DFT results

We ran HSE06 on an interstitial As atom in diamond (carbon) (q = +1, spin state 2S = 2) (remark: from a small supercell, whose images affect the defect strongly) and found that its minimum arsenic–carbon separation r_min is 1.71 Å, its radial force constant of the shortest As–C pair is 35.2 eV/Å², its As–C distance (2nd to 3rd nearest C atoms) is 1.75 Å, its As–C stretching force constant for the 2nd to 3rd nearest C atoms is 32.2 eV/Å², its As–C distance (4th nearest C atom) is 1.76 Å and its k_stretch(As–C) for the 4th nearest C is 29.4 eV/Å².